* Ta(NtBu)(NEt2)3 adsorbed on fluorinated bixbyite In2O3(111), with 3.4 bridging F per nm², coverage 0.56 per nm², intact: ωB97M-V//r2SCAN+rVV10 (remark: not checked against measurements; a bond of the surface opens) adsorption energy (negative if bound) -1.99 eV
* rock-salt PbSe (space group Fm-3m), interstitial Mg: r2SCAN+rVV10 with HSE06 band edges (remark: a further charge may be stable; a lower state may be missing; this method missed its lab check) highest stable charge 2 e, lowest stable charge 0.00 e